crystal	space group	system	method	remark	result	experiment
rhombohedral Al$_{2}$AsSb	R3m	-	LAK	doubtful: it includes the strain energy of another functional's geometry	enthalpy of formation -0.36 eV atom⁻¹	-
BaCaHgP2	P1	P1 order with 57% unlike pairs	LDA	doubtful: it includes the strain energy of another functional's geometry	enthalpy of formation -0.99 eV atom⁻¹	-
orthorhombic iron(II) metasilicate (FeSiO$_{3}$)	Pmma	-	r2SCAN+rVV10	-	calculated E$_{g}$ 0.45 eV	-
rhombohedral Cs$_{3}$Rb$_{2}$CuBiSb	R3m	-	PBEsol	-	hole effective mass (harmonic mean over directions) 0.971 m_e	-
monoclinic Bi$_{2}$YS$_{4}$Cl	C2/m	-	r2SCAN	-	bulk modulus 38 GPa	-
trigonal Hg$_{3}$Mg$_{5}$S$_{7}$Se	P3m1	-	r2SCAN	-	electron effective mass 0.20 m_e	-
cubic calcium zinc silicide Ca$_{2}$ZnSi	Fm$\bar{3}$m	-	r2SCAN	-	bulk modulus 45 GPa	-
tetragonal strontium calcium tin oxide SrCaSn$_{2}$O$_{6}$	P4/mmm	-	WC	doubtful: it includes the strain energy of another functional's geometry	enthalpy of formation -2.23 eV atom⁻¹	-
monoclinic Mo$_{4}$V$_{5}$CrCo$_{2}$ intermetallic	C2/m	-	PET-OMat-S (machine-learned potential)	-	lowest zone-centre optic mode frequency (negative when imaginary) 75.37 cm^-1	-
trigonal titanium tungsten niobium carbide TiWNbC$_{3}$	P3m1	-	HSE06	doubtful: it includes the strain energy of another functional's geometry	enthalpy of formation -0.53 eV atom⁻¹	-
ZnTiO3	R-3	R-3 order with 38% unlike pairs	PBEsol+U	-	calculated E$_{g}$ 2.85 eV	ZnTiO3 (phase not stated): band gap = 3.8 eV (approximate value, photocatalyst powder)
orthorhombic BaZn$_{2}$Si$_{2}$O$_{7}$	Cmcm	[100]–[001] shear strain: +1.5%	r2SCAN	-	electron effective mass 0.42 m_e	-
CO2	Pbcn	at 1 GPa	LDA	-	hole effective mass (harmonic mean over directions) 2.224 m_e	-
monoclinic Sc$_{6}$As$_{4}$TeS	C2/m	+2% [001] uniaxial strain	r2SCAN	-	maximum distance from As to its first-shell neighbors 2.783 Å; average transverse strain -0.474 %	-
Zr2PtNiSi4	Pm	-	r2SCAN	-	a-axis length 6.037 Å; length of lattice vector b 3.057 Å; cell length c 6.881 Å; mass density 7.173 g/cm3; nearest-neighbor distance averaged over all atoms 2.496 Å	-
tetragonal zirconium nickel arsenide ZrNi$_{2}$As$_{2}$	I4/mmm	-	r2SCAN	-	volume 15.0 A^3/atom	-